Relaxed structures from a DFT study of an Al vacancy near the interface of SiO2 on the polar faces of Al0.25Ga0.75N

They can include metastable forms and reference structures, such as a clean host or a free molecule. Learned potentials proposed many of the starting structures, and made any amorphous part.

A periodic cell (Al19Ga59H6N75O73Si33, charge +1, net moment 2 μB), relaxed in r2SCAN:
265
Lattice="11.4786 0 0 -0.4415 11.4701 0 0.8757 -0.6175 24.9292" pbc="T T T"
N 2.296 8.824 0.437
N 8.494 7.156 0.482
N 4.622 11.047 0.578
N 9.403 4.144 0.68
N 6.241 4.883 0.741
N 3.292 5.707 0.717
N 0.157 6.433 0.698
N 5.42 7.915 0.669
N 1.034 3.385 0.841
N 10.758 9.546 0.835
N 7.786 10.307 0.845
N 1.875 0.403 0.854
N 10.379 1.123 0.916
N 7.224 1.89 0.867
N 4.129 2.692 0.937
Ga 8.03 5.391 1.244
Ga 10.291 7.698 1.222
Ga 4.09 9.278 1.189
Ga 6.792 0.067 1.321
Ga 3.739 0.843 1.272
Ga 11.154 4.688 1.329
Ga 1.917 7.02 1.255
Ga 7.217 8.491 1.281
Al 1.054 10.054 1.267
Al 0.596 1.647 1.445
Ga 9.019 2.379 1.386
Ga 2.783 3.967 1.418
Al 5.017 6.162 1.366
Al 9.497 10.844 1.409
Ga 5.905 3.161 1.483
N 8.037 5.438 3.242
N 10.275 7.716 3.21
N 7.159 8.464 3.236
N 4.108 9.208 3.198
N 1.109 9.979 3.193
N 6.777 0.07 3.311
N 3.725 0.857 3.257
N 0.631 1.641 3.314
N 8.982 2.395 3.337
N 11.173 4.683 3.28
N 5.008 6.209 3.274
N 1.972 7.005 3.25
N 9.461 10.792 3.287
N 5.909 3.196 3.401
N 2.81 3.991 3.357
Al 5.425 7.979 3.85
Ga 7.677 10.253 3.849
Ga 1.954 0.325 3.861
Ga 10.332 1.117 3.913
Ga 7.212 1.854 3.921
Ga 4.122 2.648 3.93
Ga 1.033 3.432 3.94
Ga 9.397 4.202 3.914
Al 6.321 4.969 3.911
Al 3.262 5.743 3.899
Ga 0.165 6.476 3.865
Ga 8.518 7.212 3.882
Al 2.384 8.751 3.868
Ga 10.792 9.496 3.85
Ga 4.563 11.008 3.854
N 1.936 0.342 5.818
N 7.269 2.117 5.825
N 6.325 4.992 5.816
N 3.233 5.756 5.81
N 0.188 6.454 5.846
N 8.534 7.234 5.846
N 5.415 8.021 5.778
N 2.397 8.722 5.805
N 10.802 9.507 5.808
N 7.836 10.097 5.778
N 4.317 10.927 5.783
N 10.335 1.115 5.859
N 4.113 2.66 5.881
N 0.998 3.447 5.878
N 9.463 4.231 5.869
Al 1.922 6.973 6.423
Ga 3.676 0.886 6.502
Ga 0.628 1.633 6.479
Ga 9.051 2.42 6.481
Ga 5.855 3.233 6.517
Ga 2.776 3.969 6.461
Al 11.198 4.708 6.457
Ga 8.087 5.454 6.522
Ga 5.001 6.244 6.511
Ga 10.313 7.744 6.462
Ga 7.159 8.45 6.525
Al 4.122 9.189 6.479
Ga 1.077 10.03 6.462
Ga 9.5 10.796 6.469
N 11.194 4.675 8.343
N 1.935 6.964 8.324
N 3.675 0.896 8.444
N 0.657 1.581 8.424
N 8.997 2.391 8.389
N 2.817 3.923 8.398
N 10.286 7.778 8.413
N 4.183 9.23 8.38
N 1.081 10.099 8.43
N 9.462 10.773 8.393
N 5.863 3.241 8.458
N 8.041 5.443 8.476
N 5.062 6.253 8.508
N 7.138 8.474 8.474
N 6.777 0.116 8.669
Ga 2.377 8.753 8.943
Ga 10.322 1.105 9.003
Ga 7.23 1.974 9.05
Al 4.117 2.685 8.97
Ga 9.435 4.179 9.035
Ga 0.129 6.47 8.957
Ga 7.71 10.248 9.015
Al 1.959 0.374 9.072
Ga 1.038 3.397 9.052
Ga 3.273 5.69 9.05
Ga 8.532 7.234 9.119
Ga 10.799 9.537 9.1
Ga 4.516 11.033 9.06
Al 6.324 4.967 9.154
Al 5.425 8.009 9.18
N 4.09 2.736 10.799
N 10.308 1.123 10.899
N 9.443 4.109 10.941
N 0.159 6.496 10.879
N 2.366 8.688 10.875
N 7.711 10.288 10.934
N 2.002 0.398 11.017
N 7.263 1.934 10.999
N 0.998 3.314 10.994
N 3.205 5.727 11.033
N 4.527 11.027 11.044
N 6.322 4.939 11.11
N 8.544 7.247 11.056
N 10.84 9.586 11.095
Al 1.878 6.956 11.228
N 5.347 8.084 11.162
Ga 6.801 0.117 11.527
Ga 11.206 4.679 11.54
Ga 3.812 1.017 11.558
Al 0.56 1.545 11.584
Al 9.035 2.378 11.583
Ga 5.819 3.094 11.609
Ga 1.191 10.061 11.613
Ga 9.449 10.838 11.582
Ga 2.75 3.899 11.675
Ga 8.169 5.412 11.679
Ga 7.223 8.535 11.704
Al 3.944 9.337 11.689
Ga 4.977 6.217 11.821
Ga 10.338 7.746 11.763
O 5.06 1.965 13.042
O 2.662 9.773 13.12
O 11.723 0.949 13.196
H 2.8 3.788 13.192
O 6.959 -0.057 13.295
O 9.323 2.134 13.27
O 11.408 5.149 13.273
H 10.536 7.863 13.276
O 8.714 5.258 13.385
O 7.537 8.92 13.464
O 4.991 6.022 13.64
O 9.098 11.037 13.741
Si 10.309 1.084 13.983
Si 7.507 10.414 14.055
Si 10.101 5.239 14.204
O 3.272 7.699 14.575
Si 5.203 2.273 14.658
Si 3.005 9.282 14.69
O 6.388 3.409 14.757
O 4.405 10.039 14.899
Si 4.132 6.363 14.966
O 3.732 2.727 15.147
O 10.162 3.994 15.224
O 10.111 6.553 15.185
O 2.988 5.239 15.252
O 10.634 1.454 15.517
O 5.608 1.014 15.57
O 6.923 10.479 15.571
O 1.156 3.237 15.693
Si 2.688 3.754 15.834
O 1.903 9.543 15.836
O 7.756 5.597 15.879
Si 5.372 10.913 15.864
Si 11.071 2.955 16.03
Si 7.121 4.084 16.056
O 5.029 6.613 16.331
Si 8.951 6.672 16.291
O 8.644 8.271 16.518
O 10.931 9.656 16.645
O 8.128 3.019 16.738
O 5.908 4.291 17.116
Si 0.973 9.39 17.177
O 4.868 10.559 17.347
O 2.978 3.781 17.4
Si 9.483 9.395 17.352
O 10.616 3.072 17.59
O 8.626 10.75 17.626
Si 5.577 5.783 17.656
O 9.462 6.178 17.748
O 1.076 7.925 17.91
Si 9.055 2.974 18.081
O 1.437 10.529 18.254
O 6.91 6.292 18.478
O 4.38 5.649 18.723
Si 3.13 4.612 18.757
Si 5.369 -0.462 18.902
O 8.869 1.593 18.875
Si 8.415 5.785 18.924
O 9.888 8.914 18.852
Si 8.474 0.039 18.955
O 1.821 5.535 18.983
O 4.488 0.89 19.116
O 8.557 4.171 19.07
O 6.9 -0.08 19.151
Si 1.376 7.061 19.278
Si 1.688 -0.369 19.776
O 3.405 3.438 19.82
O 4.452 9.722 19.788
O 2.099 1.183 19.968
O 2.593 7.816 20.026
Si 3.585 1.856 20.078
Si 9.955 9.842 20.191
O 11.195 10.868 20.205
O 8.887 6.504 20.288
O 11.565 6.888 20.265
O 8.658 10.786 20.267
Si 3.27 9.108 20.718
O 2.158 10.279 20.828
Si 10.178 7.125 21.049
O 10.034 8.716 21.331
O 4.338 1.886 21.507
O 5.803 -0.262 22.063
O 3.65 8.661 22.243
Si 5.256 1.147 22.584
O 10.108 6.446 22.556
O 6.157 8.62 23.142
O 5.347 4.162 23.234
O 1.554 7.299 23.231
O 11.486 4.256 23.278
O 2.751 4.684 23.343
O 6.454 1.92 23.371
O 10.19 1.898 23.384
O 8.785 4.098 23.38
O 7.4 6.233 23.383
O 1.556 0.872 23.48
O 4.68 6.591 23.525
Si 2.696 8.368 23.538
Ga 6.022 10.357 23.498
O 8.207 -0.577 23.575
O 8.733 8.308 23.577
O 10.345 10.332 23.626
O 4.144 0.621 23.73
Ga 7.023 3.705 23.71
Ga 1.189 5.56 23.664
Si 8.959 6.719 23.665
O 1.991 9.846 23.671
Si 10.211 3.446 23.788
Si 4.203 5.059 23.839
Si 6.151 7.217 23.817
Ga 11.29 0.58 23.857
Si 2.718 -0.071 24.017
Si 8.87 9.838 23.994
H 1.94 2.761 24.745
H 11.586 9.016 24.742
H 8.061 1.244 24.769
H 5.101 2.129 24.853

A periodic cell (Al19Ga59H6N75O73Si33, charge -2, net moment 1 μB), relaxed in r2SCAN:
265
Lattice="11.4786 0 0 -0.4415 11.4701 0 0.8757 -0.6175 24.9292" pbc="T T T"
N 2.322 8.82 0.441
N 8.514 7.151 0.493
N 4.649 11.047 0.573
N 9.431 4.136 0.671
N 6.265 4.873 0.738
N 3.319 5.698 0.72
N 0.185 6.428 0.709
N 5.439 7.916 0.677
N 1.908 0.404 0.85
N 1.061 3.377 0.841
N 10.785 9.547 0.834
N 7.813 10.32 0.837
N 10.406 1.116 0.905
N 7.253 1.882 0.854
N 4.159 2.679 0.927
Ga 10.32 7.699 1.249
Ga 4.121 9.286 1.235
Ga 3.774 0.833 1.323
Ga 8.058 5.381 1.267
Ga 1.947 7.018 1.284
Ga 7.242 8.504 1.316
Al 1.083 10.053 1.293
Ga 6.813 0.064 1.374
Ga 9.043 2.369 1.406
Ga 2.816 3.952 1.434
Ga 11.18 4.679 1.35
Al 5.047 6.157 1.383
Al 9.519 10.84 1.439
Al 0.623 1.639 1.461
Ga 5.934 3.146 1.495
N 8.075 5.425 3.24
N 10.316 7.71 3.216
N 7.195 8.457 3.237
N 4.147 9.201 3.2
N 1.151 9.972 3.197
N 6.807 0.059 3.302
N 3.763 0.852 3.266
N 0.665 1.637 3.314
N 9.014 2.384 3.338
N 11.206 4.676 3.286
N 5.043 6.196 3.276
N 2.009 6.999 3.256
N 9.507 10.791 3.288
N 5.944 3.183 3.397
N 2.843 3.986 3.359
Ga 1.998 0.32 3.893
Ga 10.366 1.104 3.941
Ga 9.429 4.184 3.938
Al 6.36 4.95 3.923
Al 3.299 5.735 3.916
Ga 0.203 6.469 3.889
Ga 8.551 7.211 3.904
Al 5.465 7.98 3.866
Al 2.435 8.752 3.899
Ga 10.826 9.5 3.884
Ga 7.24 1.819 3.959
Ga 4.16 2.634 3.953
Ga 1.068 3.42 3.957
Ga 7.713 10.26 3.962
Ga 4.608 11.008 3.991
N 1.949 0.349 5.824
N 7.305 2.101 5.835
N 6.37 4.968 5.813
N 3.274 5.74 5.816
N 8.589 7.187 5.844
N 5.465 8.011 5.774
N 2.447 8.684 5.817
N 10.881 9.492 5.821
N 7.843 10.167 5.805
N 4.429 10.941 5.838
N 10.374 1.105 5.87
N 4.145 2.649 5.887
N 1.039 3.438 5.886
N 9.512 4.205 5.879
N 0.242 6.429 5.857
Al 1.975 6.971 6.436
Ga 10.356 7.735 6.446
Al 4.196 9.262 6.446
Ga 1.149 10.022 6.45
Ga 9.482 10.754 6.439
Ga 3.755 0.811 6.467
Ga 0.663 1.612 6.483
Ga 9.071 2.385 6.485
Ga 5.9 3.195 6.519
Ga 2.821 3.948 6.466
Al 11.24 4.692 6.471
Ga 8.133 5.438 6.519
Ga 5.059 6.245 6.48
Ga 7.249 8.532 6.453
N 3.708 0.897 8.435
N 0.715 1.578 8.431
N 9.048 2.401 8.392
N 2.858 3.923 8.407
N 11.252 4.67 8.363
N 1.997 6.971 8.35
N 10.358 7.754 8.4
N 7.233 8.472 8.421
N 4.252 9.216 8.404
N 1.154 10.091 8.429
N 9.529 10.769 8.391
N 5.908 3.233 8.459
N 8.096 5.432 8.48
N 5.122 6.223 8.47
N 6.85 0.149 8.59
Al 4.165 2.669 8.944
Ga 7.7 10.309 8.914
Ga 4.667 11.095 8.903
Ga 10.372 1.113 8.957
Ga 7.269 1.909 9.024
Ga 9.482 4.167 9.038
Ga 3.337 5.689 9.033
Ga 0.196 6.463 8.968
Ga 2.447 8.769 8.952
Ga 10.865 9.525 9.043
Al 2.017 0.364 9.08
Ga 1.088 3.38 9.066
Al 6.376 4.942 9.13
Ga 8.591 7.242 9.081
Al 5.548 7.972 9.057
N 4.132 2.723 10.78
N 10.355 1.144 10.867
N 0.257 6.5 10.901
N 7.787 10.266 10.896
N 2.029 0.389 11.037
N 7.32 1.959 11.011
N 1.043 3.3 11.027
N 9.506 4.108 10.955
N 3.276 5.731 11.019
N 8.631 7.227 11.029
N 5.519 8.01 11.032
N 2.484 8.724 10.959
N 10.918 9.557 11.034
N 4.599 11.043 10.998
N 6.366 4.929 11.099
Al 1.974 6.982 11.246
Al 4.213 9.286 11.261
Ga 9.528 10.818 11.34
Ga 6.885 0.116 11.444
Ga 3.85 0.984 11.511
Ga 11.267 4.684 11.543
Al 0.584 1.516 11.618
Al 9.07 2.371 11.589
Ga 5.866 3.072 11.576
Ga 2.813 3.89 11.65
Ga 8.214 5.406 11.638
Ga 10.409 7.751 11.734
Ga 7.347 8.539 11.667
Ga 1.206 10.065 11.73
Ga 5.044 6.21 11.784
O 5.024 1.966 13.03
O 6.955 -0.065 13.238
O 11.643 0.843 13.196
H 2.857 3.848 13.173
O 9.315 2.08 13.279
O 11.375 5.143 13.297
H 10.546 7.865 13.254
O 8.664 5.254 13.382
O 1.776 9.777 13.45
O 7.5 8.9 13.455
O 4.962 6.121 13.626
Si 10.248 1.002 14.03
Si 7.426 10.392 14.072
O 8.99 11.02 14.083
Si 10.051 5.251 14.19
O 3.192 7.783 14.511
Si 5.129 2.291 14.624
O 6.302 3.442 14.731
Si 2.683 9.321 14.682
O 4.034 10.238 14.706
Si 4.061 6.462 14.918
O 3.667 2.774 15.139
O 10.086 4.029 15.243
O 2.94 5.307 15.219
O 10.045 6.57 15.176
O 10.645 1.487 15.531
O 6.623 10.346 15.509
O 5.526 1.039 15.556
O 1.093 3.325 15.694
Si 5.112 10.901 15.732
Si 2.634 3.824 15.8
O 7.662 5.642 15.853
Si 11.015 2.99 16.021
Si 7.027 4.129 16.014
O 1.92 9.433 16.096
O 4.928 6.682 16.326
Si 8.873 6.693 16.26
O 8.562 8.287 16.497
O 8.036 3.066 16.697
O 10.87 9.644 16.651
O 5.816 4.341 17.08
O 4.596 10.528 17.227
Si 0.864 9.352 17.292
Si 9.401 9.421 17.309
O 2.911 3.848 17.374
O 8.533 10.777 17.529
O 10.525 3.09 17.586
Si 5.479 5.828 17.627
O 9.365 6.196 17.727
Si 8.954 2.994 18.038
O 0.912 7.884 18.012
O 1.269 10.505 18.377
O 6.816 6.321 18.461
O 4.301 5.666 18.721
Si 8.33 0.04 18.846
O 8.709 1.602 18.804
Si 3.061 4.616 18.76
O 9.787 8.974 18.829
Si 4.758 10.982 18.77
Si 8.318 5.799 18.899
O 6.752 -0.136 18.961
O 4.356 0.882 19.027
O 8.454 4.184 19.039
O 1.743 5.508 19.056
Si 1.283 7.032 19.35
O 4.304 9.74 19.731
O 3.331 3.408 19.789
Si 1.563 -0.383 19.89
O 2.035 1.157 20.067
Si 3.529 1.83 20.067
O 2.517 7.793 20.057
Si 9.811 9.876 20.186
O 8.504 10.811 20.179
O 8.794 6.498 20.27
O 11.474 6.878 20.328
O 11.058 10.896 20.316
Si 3.191 9.099 20.732
O 2.043 10.231 20.901
Si 10.063 7.128 21.061
O 9.866 8.722 21.297
O 4.385 1.858 21.432
O 5.812 -0.294 22.064
O 3.65 8.644 22.226
O 10.044 6.445 22.548
Si 5.274 1.13 22.554
O 6.153 8.616 23.142
O 5.362 4.159 23.232
O 1.578 7.296 23.235
O 6.473 1.916 23.316
O 10.255 1.907 23.348
O 11.482 4.297 23.261
O 2.772 4.68 23.34
O 8.795 4.065 23.366
O 7.397 6.229 23.399
O 1.575 0.848 23.462
O 4.688 6.588 23.529
Ga 6.039 10.356 23.529
O 7.787 10.884 23.532
O 8.729 8.31 23.597
Si 2.727 8.359 23.56
O 10.356 10.327 23.587
O 4.146 0.649 23.69
Ga 7.035 3.692 23.729
Ga 1.214 5.56 23.694
Si 8.946 6.725 23.705
O 2.037 9.845 23.67
Si 10.233 3.447 23.787
Si 6.155 7.223 23.841
Ga 11.311 0.569 23.87
Si 4.221 5.054 23.855
Si 2.745 -0.071 24.024
Si 8.887 9.844 24.003
H 1.969 2.753 24.746
H 11.612 9.013 24.742
H 8.093 1.225 24.758
H 5.112 2.103 24.842

A periodic cell (Al19Ga59H6N75O73Si33, charge +3), relaxed in r2SCAN:
265
Lattice="11.4786 0 0 -0.4415 11.4701 0 0.8757 -0.6175 24.9292" pbc="T T T"
N 2.304 8.786 0.436
N 8.498 7.083 0.486
N 4.577 11.006 0.552
N 9.406 4.101 0.709
N 3.291 5.676 0.719
N 0.162 6.398 0.696
N 5.401 7.866 0.655
N 1.05 3.363 0.84
N 6.238 4.834 0.779
N 10.785 9.482 0.828
N 1.869 0.379 0.851
N 10.387 1.14 0.943
N 7.226 1.881 0.876
N 4.149 2.654 0.963
N 7.759 10.252 0.964
Ga 6.719 0.079 1.245
Ga 1.918 6.99 1.248
Ga 10.294 7.646 1.214
Ga 7.193 8.376 1.221
Ga 4.083 9.242 1.196
Ga 3.725 0.81 1.288
Ga 11.165 4.656 1.322
Ga 8.028 5.338 1.257
Al 1.075 10.023 1.252
Al 9.556 10.831 1.289
Al 0.615 1.635 1.446
Ga 9.007 2.353 1.427
Ga 2.799 3.935 1.415
Al 5.009 6.117 1.368
Ga 5.912 3.123 1.545
N 10.273 7.688 3.211
N 7.156 8.406 3.223
N 4.112 9.172 3.195
N 1.116 9.956 3.188
N 6.75 0.043 3.275
N 3.731 0.826 3.263
N 0.643 1.625 3.317
N 11.171 4.656 3.283
N 8.036 5.408 3.264
N 5.015 6.169 3.284
N 1.971 6.976 3.251
Ga 7.684 10.233 3.307
N 9.495 10.774 3.251
N 8.955 2.356 3.399
N 2.823 3.962 3.361
N 5.944 3.128 3.486
Al 5.411 7.949 3.83
Ga 10.809 9.465 3.808
Ga 1.967 0.302 3.863
Ga 10.349 1.104 3.877
Ga 4.12 2.606 3.944
Ga 1.045 3.417 3.93
Ga 9.399 4.178 3.905
Al 6.324 4.927 3.928
Al 3.26 5.716 3.891
Ga 0.171 6.451 3.854
Ga 8.526 7.182 3.864
Al 2.391 8.725 3.863
Ga 4.551 10.97 3.948
Ga 7.214 1.752 4.008
N 1.918 0.343 5.822
N 10.346 1.141 5.836
N 6.331 4.939 5.84
N 3.222 5.737 5.807
N 0.172 6.454 5.844
N 8.528 7.253 5.841
N 5.396 7.995 5.767
N 2.394 8.691 5.803
N 10.796 9.497 5.781
N 4.45 10.94 5.826
N 4.116 2.632 5.9
N 1 3.46 5.873
N 9.45 4.22 5.868
N 7.211 1.709 6.076
Ga 3.735 0.796 6.443
Al 1.917 6.967 6.416
Al 4.128 9.272 6.429
Ga 1.133 10.022 6.445
Ga 0.682 1.661 6.47
Ga 9.094 2.443 6.494
Ga 5.845 3.184 6.545
Ga 2.784 3.949 6.464
Al 11.201 4.716 6.456
Ga 8.084 5.423 6.531
Ga 4.963 6.191 6.514
Ga 10.321 7.742 6.47
Ga 9.792 10.886 6.523
Ga 7.065 8.174 6.587
N 7.299 0.466 6.717
N 7.12 0.395 7.982
N 11.199 4.709 8.339
N 1.933 6.973 8.319
N 3.67 0.918 8.428
N 0.652 1.612 8.416
N 9.03 2.462 8.387
N 2.811 3.943 8.401
N 10.289 7.805 8.412
N 7.125 8.517 8.443
N 4.175 9.247 8.372
N 1.083 10.116 8.427
N 9.489 10.799 8.366
N 5.844 3.301 8.475
N 8.035 5.485 8.477
N 5.052 6.288 8.508
Ga 7.716 10.299 8.915
Ga 10.33 1.162 9.017
Ga 7.244 2.109 9.041
Al 4.104 2.71 8.978
Ga 0.138 6.492 8.97
Ga 2.349 8.741 8.954
Al 1.935 0.404 9.076
Ga 1.036 3.431 9.062
Ga 9.454 4.243 9.052
Ga 3.26 5.708 9.069
Ga 8.556 7.26 9.133
Ga 10.818 9.543 9.131
Ga 4.27 10.985 9.116
Al 6.312 5.017 9.173
Al 5.393 8.036 9.197
N 4.079 2.767 10.8
N 7.677 10.346 10.815
N 10.298 1.151 10.894
N 9.431 4.146 10.945
N 0.148 6.53 10.886
N 2.353 8.712 10.888
N 2.002 0.428 11.02
N 7.248 1.957 10.951
N 0.984 3.346 10.996
N 3.194 5.756 11.043
N 8.533 7.289 11.046
N 4.515 11.057 11.012
N 6.316 4.971 11.117
N 10.823 9.622 11.102
N 5.332 8.116 11.154
Al 1.863 6.98 11.278
Ga 6.795 0.15 11.483
Ga 3.805 1.07 11.606
Al 0.554 1.578 11.59
Al 9.025 2.412 11.575
Ga 5.804 3.127 11.611
Ga 11.196 4.71 11.562
Ga 1.184 10.097 11.645
Ga 9.419 10.871 11.583
Ga 2.737 3.928 11.688
Ga 8.158 5.451 11.695
Ga 7.207 8.585 11.658
Al 3.93 9.357 11.719
Ga 4.966 6.241 11.843
Ga 10.326 7.776 11.784
O 5.045 1.971 13.03
O 2.658 9.828 13.12
O 6.937 -0.051 13.239
O 11.71 0.977 13.189
H 2.789 3.792 13.2
O 9.302 2.163 13.254
O 11.419 5.206 13.28
H 10.523 7.903 13.295
O 8.73 5.314 13.38
O 7.555 8.961 13.399
O 4.983 6.041 13.647
O 9.081 11.072 13.678
Si 10.295 1.12 13.975
Si 7.494 10.441 14.021
Si 10.109 5.279 14.219
O 3.246 7.719 14.524
Si 5.189 2.293 14.661
O 6.378 3.424 14.733
Si 2.995 9.302 14.703
O 4.409 10.039 14.894
Si 4.104 6.386 14.966
O 3.717 2.75 15.137
O 10.157 4.008 15.2
O 2.964 5.256 15.236
O 10.112 6.583 15.203
O 5.597 1.021 15.546
O 10.607 1.473 15.508
O 6.922 10.507 15.533
O 1.14 3.245 15.683
Si 2.668 3.774 15.836
O 7.748 5.625 15.861
O 1.901 9.559 15.851
Si 5.369 10.925 15.86
Si 11.055 2.974 16.03
Si 7.104 4.115 16.04
O 4.99 6.653 16.329
Si 8.938 6.696 16.3
O 8.633 8.294 16.525
O 8.107 3.051 16.728
O 10.924 9.67 16.66
O 5.874 4.327 17.078
Si 0.964 9.4 17.197
O 4.883 10.571 17.343
O 2.953 3.806 17.399
Si 9.474 9.412 17.368
O 10.591 3.099 17.582
Si 5.547 5.81 17.649
O 8.609 10.762 17.634
O 9.44 6.194 17.754
O 1.073 7.93 17.912
Si 9.03 2.998 18.076
O 1.425 10.531 18.284
O 6.885 6.311 18.465
O 4.357 5.665 18.719
Si 3.111 4.623 18.765
Si 5.366 -0.455 18.904
O 8.848 1.615 18.865
Si 8.385 5.803 18.924
O 9.88 8.935 18.871
Si 8.463 0.061 18.962
O 1.801 5.541 19.012
O 4.474 0.889 19.113
O 8.527 4.19 19.07
O 6.891 -0.069 19.169
Si 1.362 7.073 19.286
Si 1.687 -0.364 19.807
O 3.402 3.442 19.817
O 4.449 9.721 19.78
O 2.094 1.19 19.994
O 2.577 7.825 20.041
Si 3.582 1.861 20.079
Si 9.94 9.859 20.212
O 8.856 6.523 20.291
O 11.541 6.93 20.268
O 8.66 10.825 20.28
O 11.202 10.857 20.264
Si 3.272 9.114 20.717
O 2.174 10.294 20.856
Si 10.149 7.147 21.043
O 9.976 8.734 21.365
O 4.353 1.893 21.504
O 5.808 -0.267 22.054
O 3.665 8.662 22.247
O 10.102 6.436 22.544
Si 5.253 1.14 22.581
O 6.181 8.576 23.12
O 1.565 7.267 23.23
O 5.354 4.138 23.253
O 11.482 4.223 23.307
O 6.456 1.892 23.392
O 10.145 1.873 23.397
O 8.789 4.115 23.434
O 2.745 4.632 23.352
O 7.384 6.189 23.375
O 1.534 0.827 23.475
O 4.655 6.562 23.513
Si 2.708 8.338 23.529
Ga 5.969 10.304 23.471
O 4.132 0.606 23.721
Ga 7.021 3.671 23.729
Ga 1.194 5.53 23.65
Si 8.952 6.635 23.658
O 8.728 8.245 23.677
O 1.987 9.809 23.693
O 7.721 10.83 23.69
Si 10.206 3.42 23.811
Si 4.195 5.025 23.837
Si 6.133 7.173 23.793
O 10.318 10.305 23.839
Ga 11.275 0.586 23.872
Si 2.714 -0.099 24.008
Si 8.83 9.774 24.074
H 1.96 2.747 24.742
H 11.648 8.913 24.732
H 8.064 1.285 24.779
H 5.154 2.092 24.88
